Compound & Space group & Case & Theory & Remark & ΔE_sub [eV] \\
\hline
V₆WMo & #38 & Ta_{Mo}, 1 in 4 & HSE06 & - & 0.50 \\
LaGa₂Al₂ & #139 & Ba_{La}, 1 in 9 & r2SCAN & - & 0.82 \\
HfTa₂NbC₄ & #25 & Zr_{Ta} (site 2 of 2), 1 in 8 & PBEsol & - & -0.63 \\
K₂CoS₂ & #72 & Sr_{K}, 1 in 12 & HSE06 & not the ground state & -0.69 \\
Mn₂CoGa & #216 & Bi_{Ga}, 1 in 8 & r2SCAN & doubtful: the run may have ended in a false, metastable or unconverged electronic or spin state & 1.89 \\
C15 ZrMo₂ & #227 & Hf_{Zr}, 1 in 8 & PBEsol & - & -0.10 \\
Ti₂Te₃ & #148 & P_{Te}, 1 in 18 & PET-OMAD-S (machine-learned potential) & - & 0.01 \\
HfV3O8 & Pmmm & Bi substituting for V (site 1 of 3), 1 in 9 & r2SCAN+rVV10 & doubtful: it includes the strain energy of another functional's geometry & 4.85 \\
Ag₃VS₃Se & #160 & Pb_{Ag}, 1 in 12 & r2SCAN & - & -0.22 \\
Zr₅Ge₃ & #193 & Ti_{Zr} (15-fold site), 1 in 20 & PBEsol & - & 0.61 \\
WO₃ & #19 & F_{O} (site 3 of 3), 1 in 24 & PBEsol & doubtful & -1.15 \\
TaWSSe₃ & #8 & Sb_{Se} (site 1 of 6), 1 in 12 & BEEF-vdW & doubtful: it includes the strain energy of another functional's geometry & 1.74 \\
Hf₂STe₃ & #6 & As_{Te} (site 2 of 3), 1 in 12 & PET-OMat-S (machine-learned potential) & doubtful: it includes the strain energy of another functional's geometry & 0.93 \\
Sc₄C₂Bi & #166 & Pb_{Bi}, 1 in 4 & optB88-vdW & doubtful: it includes the strain energy of another functional's geometry & 0.10 \\
LaPdGaAl & #160 & Tl_{Ga}, 1 in 8 & vdW-DF2 & doubtful: it includes the strain energy of another functional's geometry & 1.00 \\
Pd₄In₃ & #148 & Pb_{In}, 1 in 12 & r2SCAN+SOC & doubtful: it includes the strain energy of another functional's geometry & 0.97 \\
Al3As2Sb & Pmn21 & Sn substituting for Al (next to 4 As), 1 in 12 & r2SCAN & doubtful & 1.81 \\
TiSi2 & C2/c & Nb substituting for Ti, 1 in 10 & HSE06 & doubtful: it includes the strain energy of another functional's geometry & 0.31 \\
MgIn8 & I4/mmm & Cu substituting for Mg, 1 in 4 & r2SCAN+D3(BJ)-ATM & doubtful & 0.98 \\
HfSi₂ & #15 & Ca_{Hf}, 1 in 10 & MACE-MPA-0 (machine-learned potential) & - & 2.07 \\
kesterite Cu2ZnSnSe4 & I-4 & Pd substituting for Sn, 1 in 4 & LAK & doubtful: it includes the strain energy of another functional's geometry & 1.34 \\
NbRhPtCu & #119 & Fe_{Rh}, 1 in 8 & MACE-MPA-0 (machine-learned potential) & - & 1.11 \\
CaMgAg₄ & #216 & Li_{Mg}, 1 in 4 & r2SCAN & - & -0.04 \\
Ba₂Rh₃PdSb₄ & #21 & Ge_{Sb} (site 2 of 3), 1 in 12 & SG4 & doubtful: it includes the strain energy of another functional's geometry & 0.32 \\
In₃GaBi₄ & #215 & Ge_{Ga}, 1 in 4 & PET-OMat-S (machine-learned potential) & - & 0.32 \\
InGaAsSb & P3m1 & Hg substituting for Ga, 1 in 9 & PBEsol & - & 0.90 \\
TaCuGa₂ & #123 & Mo_{Ta}, 1 in 8 & PBEsol & - & 0.57 \\
K₂YSbSe₄ & #10 & P_{Se} (next to 1 Sb and 2 Y), 1 in 16 & HSE06 & doubtful: it includes the strain energy of another functional's geometry & 2.62 \\
RbK₂SbBr₆ & #146 & Se_{Br} (site 2 of 2), 1 in 18 & PET-OMat-S (machine-learned potential) & - & 2.29 \\
Mn5Si3-type Zr₅Si₃ & #193 & Mn_{Si}, 1 in 12 & MACE-MPA-0 (machine-learned potential) & - & 2.73 \\
Rb₃SbF₆ & #146 & Zn_{Sb}, 1 in 4 & r2SCAN & - & 0.38 \\
Hf₂Si & #140 & Al_{Si}, 1 in 8 & PET-OMat-S (machine-learned potential) & - & 1.32 \\